{"compound": "Sr3SeS2", "space_group": "Immm", "system": "valence-band holes", "method": "HSE06 + spin-orbit coupling", "(PF/τ)_max (600 K, abs(S) ≥ 100 μV/K) [×10¹⁰ W/(m K² s)]": 22}
{"compound": "CsHS2O6F2", "space_group": "C2/c", "system": "valence-band holes", "method": "r2SCAN + spin-orbit coupling", "remark": "The holes are so heavy that they may hop rather than move in bands, which the calculation assumes", "peak thermoelectric power factor per relaxation time at 300 K [×10¹⁰ W/(m K² s)]": 3.5, "peak thermoelectric power factor per relaxation time at 600 K [×10¹⁰ W/(m K² s)]": 2.4, "peak thermoelectric power factor per relaxation time at 900 K [×10¹⁰ W/(m K² s)]": 1.8}
{"compound": "Sr2Zn2As3", "space_group": "C2/m", "system": "electron carriers", "method": "HSE06 + spin-orbit coupling", "peak thermoelectric power factor per relaxation time at 300 K [×10¹⁰ W/(m K² s)]": 6.5, "peak thermoelectric power factor per relaxation time at 600 K [×10¹⁰ W/(m K² s)]": 15, "peak thermoelectric power factor per relaxation time at 900 K [×10¹⁰ W/(m K² s)]": 20}
{"compound": "CaPtGe2", "space_group": "Immm", "system": "electron carriers", "method": "HSE06 + spin-orbit coupling", "peak thermoelectric power factor per relaxation time at 300 K [×10¹⁰ W/(m K² s)]": 0.32, "peak thermoelectric power factor per relaxation time at 600 K [×10¹⁰ W/(m K² s)]": 1.2, "peak thermoelectric power factor per relaxation time at 900 K [×10¹⁰ W/(m K² s)]": 2.4}
{"compound": "Hf3Pd4As4", "space_group": "Pm", "system": "valence-band holes", "method": "r2SCAN + spin-orbit coupling", "remark": "The undoped crystal's own electrons and holes change the coefficient by 10 μV/K or more up to 10²⁰ per cm³ at 300 K, up to 10²⁰ at 600 K and up to 10²¹ at 900 K, and the second set's often at heavier doping and lower temperature too. Those values, of which some even have their sign reversed, hang on the overlap, and on giving electrons and holes the same relaxation time. r2SCAN can close a real gap. HSE06 gives these bands no gap", "peak thermoelectric power factor per relaxation time at 300 K [×10¹⁰ W/(m K² s)]": 4.4, "peak thermoelectric power factor per relaxation time at 600 K [×10¹⁰ W/(m K² s)]": 6.7, "peak thermoelectric power factor per relaxation time at 900 K [×10¹⁰ W/(m K² s)]": 7.6}
{"compound": "Zn3InAlSe6", "space_group": "R3", "system": "electron carriers", "method": "r2SCAN + spin-orbit coupling", "peak thermoelectric power factor per relaxation time at 300 K [×10¹⁰ W/(m K² s)]": 1.7, "peak thermoelectric power factor per relaxation time at 600 K [×10¹⁰ W/(m K² s)]": 4.5, "peak thermoelectric power factor per relaxation time at 900 K [×10¹⁰ W/(m K² s)]": 9.7}
{"compound": "sulvanite copper niobium sulfide", "space_group": "P-43m", "system": "electron carriers", "method": "HSE06 + spin-orbit coupling", "peak thermoelectric power factor per relaxation time at 300 K [×10¹⁰ W/(m K² s)]": 14, "peak thermoelectric power factor per relaxation time at 600 K [×10¹⁰ W/(m K² s)]": 34, "peak thermoelectric power factor per relaxation time at 900 K [×10¹⁰ W/(m K² s)]": 45}
{"compound": "SrBiO3", "space_group": "C2/c", "system": "electrons", "method": "r2SCAN + spin-orbit coupling", "remark": "The undoped crystal's own electrons and holes change the coefficient by 10 μV/K or more up to 10¹⁸ per cm³ at 900 K, and the second set's often at heavier doping and lower temperature too. Those values hang on the gap, and on giving electrons and holes the same relaxation time. r2SCAN usually makes a gap too narrow. HSE06 gives these bands a gap of 1.29 eV", "(PF/τ)_max (600 K, abs(S) ≥ 100 μV/K) [×10¹⁰ W/(m K² s)]": 17}
{"compound": "ordered In0.25Al0.75N", "space_group": "Cm", "system": "electron carriers", "method": "r2SCAN + spin-orbit coupling", "peak thermoelectric power factor per relaxation time at 300 K [×10¹⁰ W/(m K² s)]": 2.1, "peak thermoelectric power factor per relaxation time at 600 K [×10¹⁰ W/(m K² s)]": 5.7, "peak thermoelectric power factor per relaxation time at 900 K [×10¹⁰ W/(m K² s)]": 10}
{"compound": "AgCuGeSe3", "space_group": "Cc", "system": "electrons", "method": "HSE06 + spin-orbit coupling", "peak thermoelectric power factor per relaxation time at 300 K [×10¹⁰ W/(m K² s)]": 2.4, "peak thermoelectric power factor per relaxation time at 600 K [×10¹⁰ W/(m K² s)]": 8.9, "peak thermoelectric power factor per relaxation time at 900 K [×10¹⁰ W/(m K² s)]": 17}
{"compound": "ordered Mg0.75Zn0.25O", "space_group": "R-3m", "system": "valence-band holes", "method": "r2SCAN + spin-orbit coupling", "peak thermoelectric power factor per relaxation time at 300 K [×10¹⁰ W/(m K² s)]": 13, "peak thermoelectric power factor per relaxation time at 600 K [×10¹⁰ W/(m K² s)]": 30, "peak thermoelectric power factor per relaxation time at 900 K [×10¹⁰ W/(m K² s)]": 45}
{"compound": "YbMgGa4", "space_group": "P-6m2", "system": "electron carriers", "method": "r2SCAN + spin-orbit coupling", "remark": "The undoped crystal's own electrons and holes change the coefficient by 10 μV/K or more up to 10²¹ per cm³ at 300 K, up to 10²¹ at 600 K and up to 10²¹ at 900 K, and the second set's often at heavier doping and lower temperature too. Those values hang on the overlap, and on giving electrons and holes the same relaxation time. r2SCAN can close a real gap. HSE06 gives these bands no gap", "peak thermoelectric power factor per relaxation time at 300 K [×10¹⁰ W/(m K² s)]": 16, "peak thermoelectric power factor per relaxation time at 600 K [×10¹⁰ W/(m K² s)]": 50, "peak thermoelectric power factor per relaxation time at 900 K [×10¹⁰ W/(m K² s)]": 83}